{"formula": "ScSiSe3", "sg": "R-3", "case": "+3% biaxial strain in the (0001) plane", "xc": "PET-MAD-S 1.6+D3(BJ) (machine-learned potential)", "total energy per atom referenced to zero strain [meV/atom]": 16.12, "half-trace of the in-plane stress tensor (compression negative) [GPa]": 3.459}
{"formula": "As1 Te1", "sg": "Fm3̄m", "case": "+1.2% shear strain between [001] and [110]", "xc": "LDA", "remark": "doubtful: the k-mesh, or the interpolation on it, may be too coarse", "total energy per atom referenced to zero strain [meV/atom]": 0.031, "tangential stress [GPa]": 0.063}
{"formula": "chalcopyrite MgSiAs2", "sg": "I-42d", "case": "-1.5% biaxial strain in the (100) plane", "xc": "SevenNet-0 (machine-learned potential)", "total energy per atom referenced to zero strain [meV/atom]": 2.180, "half-trace of the in-plane stress tensor (compression negative) [GPa]": -0.964}
{"formula": "Ni7 Pt1", "sg": "P6̄m2", "case": "-1.2% biaxial strain in the (0001) plane", "xc": "MEAM (force field)", "total energy per atom referenced to zero strain [meV/atom]": 4.477, "half-trace of the in-plane stress tensor (compression negative) [GPa]": -5.369}
{"formula": "SnMg2F6", "sg": "P-62m", "case": "+0.5% uniaxial strain along [0001]", "xc": "LDA", "total energy per atom referenced to zero strain [meV/atom]": 0.007, "uniaxial stress (+ tensile, − compressive) [GPa]": 0.445}
{"formula": "Sn1 Te2", "sg": "Pa3̄", "case": "+3% biaxial strain in the (111) plane, other dimensions held", "xc": "r²SCAN", "total energy per atom referenced to zero strain [meV/atom]": 12.75, "half-trace of the in-plane stress tensor (compression negative) [GPa]": 1.753}
{"formula": "Co1 Mo2", "sg": "I4/mcm", "case": "-2.25% uniaxial strain along [110]", "xc": "SevenNet-0 (machine-learned potential)", "total energy per atom referenced to zero strain [meV/atom]": 2.172, "uniaxial stress (+ tensile, − compressive) [GPa]": -2.279}
{"formula": "Cu2 O4 Pd1 Pt1", "sg": "P2/m", "case": "-3% uniaxial strain along [001]", "xc": "LDA", "remark": "doubtful", "total energy per atom referenced to zero strain [meV/atom]": 9.593}
{"formula": "Ag1 Au1 Pd2 Sn4", "sg": "P3̄m1", "case": "+1.5% uniaxial strain along [0001]", "xc": "GGA-PBEsol", "remark": "doubtful", "total energy per atom referenced to zero strain [meV/atom]": 1.070}
{"formula": "BaTl2Se2O8", "sg": "R-3m", "case": "+1.8% shear strain between [0001] and [11-20]", "xc": "PET-OMAD-S (machine-learned potential)", "total energy per atom referenced to zero strain [meV/atom]": 0.223, "tangential stress [GPa]": 0.230}
{"formula": "Mo1 Ti2 Zn2 Zr1", "sg": "Cmmm", "case": "+3% uniaxial strain along [001]", "xc": "MACE-MPA-0 (machine-learned potential)", "total energy per atom referenced to zero strain [meV/atom]": 5.452, "uniaxial stress (+ tensile, − compressive) [GPa]": 3.497}
{"formula": "Al4 As3 Ga4 Sb5", "sg": "P3m1", "case": "-2.25% biaxial strain in the (11-20) plane", "xc": "GGA-PBEsol", "total energy per atom referenced to zero strain [meV/atom]": 10.16, "half-trace of the in-plane stress tensor (compression negative) [GPa]": -2.707}
{"formula": "Co1 Fe4 Ni15", "sg": "P4/mmm", "case": "-1% uniaxial strain along [110]", "xc": "MEAM (force field)", "total energy per atom referenced to zero strain [meV/atom]": 0.909, "uniaxial stress (+ tensile, − compressive) [GPa]": -2.658}
{"formula": "Ca1 Se5 Sn4", "sg": "R3̄m", "case": "+1.2% shear strain between [0001] and [11-20]", "xc": "PET-OMAD-S (machine-learned potential)", "total energy per atom referenced to zero strain [meV/atom]": 0.526, "tangential stress [GPa]": 0.532}
{"formula": "Al1 Cl6 Sb1", "sg": "C2/m", "case": "+1% biaxial strain in the (010) plane", "xc": "r²SCAN+D3(BJ)", "total energy per atom referenced to zero strain [meV/atom]": -0.016, "half-trace of the in-plane stress tensor (compression negative) [GPa]": 0.110}
{"formula": "Mo3RuCN", "sg": "Imm2", "case": "+1% uniaxial strain along [100], other dimensions held", "xc": "MACE-MPA-0 (machine-learned potential)", "total energy per atom referenced to zero strain [meV/atom]": 1.551, "uniaxial stress (+ tensile, − compressive) [GPa]": 4.115}
{"formula": "rock-salt InP", "sg": "Fm3̄m", "case": "+2.4% uniaxial strain along [110]", "xc": "GFN1-xTB (tight binding)", "total energy per atom referenced to zero strain [meV/atom]": 2.636, "uniaxial stress (+ tensile, − compressive) [GPa]": 1.802}
{"formula": "Pb1 Se5 Sn4", "sg": "I4/m", "case": "+2.4% uniaxial strain along [100]", "xc": "GGA-PBEsol", "total energy per atom referenced to zero strain [meV/atom]": 4.292, "uniaxial stress (+ tensile, − compressive) [GPa]": 2.126}
{"formula": "Hf4 S4 Se6 Sn1", "sg": "P3m1", "case": "+2% uniaxial strain along [1-100]", "xc": "r²SCAN+rVV10", "total energy per atom referenced to zero strain [meV/atom]": 3.660, "uniaxial stress (+ tensile, − compressive) [GPa]": 2.468}
{"formula": "Cu1 Ge2 La2 Ni1", "sg": "P6̄m2", "case": "+2% biaxial strain in the (0001) plane", "xc": "MACE-MPA-0 (machine-learned potential)", "total energy per atom referenced to zero strain [meV/atom]": 5.987, "half-trace of the in-plane stress tensor (compression negative) [GPa]": 2.104}
{"formula": "Co3 Mn5 Nb3 Zn1", "sg": "P3m1", "case": "+1.5% uniaxial strain along [0001]", "xc": "PET-OMat-S (machine-learned potential)", "total energy per atom referenced to zero strain [meV/atom]": 2.113, "uniaxial stress (+ tensile, − compressive) [GPa]": 3.430}
{"formula": "laitakarite (Bi4Se3)", "sg": "R-3m", "case": "+2.4% uniaxial strain along [11-20]", "xc": "r²SCAN+D3(BJ)-ATM", "total energy per atom referenced to zero strain [meV/atom]": 2.837, "uniaxial stress (+ tensile, − compressive) [GPa]": 1.221}
{"formula": "Cu3Au-type Ni₃In", "case": "+4.5% shear strain between [001] and [110]", "xc": "PET-OMat-S (machine-learned potential)", "total energy per atom referenced to zero strain [meV/atom]": 7.540, "tangential stress [GPa]": 4.065}
{"formula": "As3 Ga1 In5 Sb3", "sg": "Pmm2", "case": "-0.75% biaxial strain in the (100) plane", "xc": "r²SCAN", "total energy per atom referenced to zero strain [meV/atom]": 1.136, "half-trace of the in-plane stress tensor (compression negative) [GPa]": -0.738}